compound & space group & case & method & result \\
\hline
BaSrSeTe & R3m & (11-20) surface, 4.6 Å film & DFT (r2SCAN) & average nearest-neighbor distance 3.034 Å; distance between the top and bottom atomic planes of the slab 2.746 Å; minimum atomic pair distance r_min 2.935 Å \\
monoclinic ScIn2AlN4 & P2/m, monoclinic & Sc_In× defect (site 1 of 2), 32 atoms per supercell & hybrid DFT (HSE06) & calculated largest gap near E_F 2.469 eV; calculated E_gap (HOMO-LUMO) 2.469 eV \\
RuCoCu2Al5 & Imm2 & (010) surface, 6.2 Å film & DFT-PBEsol & work function φ 4.26 eV \\
Fe4ZnGaC2 & P-6m2 & neutral Zn vacancy, 32-atom cell & PBEsol+DMFT & largest long-lived d-shell local moment in the paramagnetic state 1.041 μ_B; largest instantaneous d-shell moment m_inst 1.939 μ_B \\
trigonal Ta5W2CN6 & P3m1, trigonal & - & AM05 & electronic density of states near the Fermi level (within about 0.4 eV) 0.305 states/eV per atom \\
trigonal W3VS5Se3 & P3m1, trigonal & v_Se× defect (site 1 of 3), 36 atoms per supercell & PBEsol+DMFT & largest long-lived d-shell local moment in the paramagnetic state 0.540 μ_B; largest instantaneous d-shell moment m_inst 1.886 μ_B \\
TiVSi4 & C2/m & neutral V vacancy, 36-atom cell & HSE12 & electronic density of states near the Fermi level (within about 0.4 eV) 0.219 states/eV per atom \\
tetragonal Tl2MnCl2Br4 & I4/mmm, tetragonal & Cl_Mn× defect, 36 atoms per supercell & hybrid DFT (HSE06) & calculated largest gap near E_F 0.407 eV; total spin moment per cell 10 μ_B; maximum site-projected spin moment 3.450 μ_B \\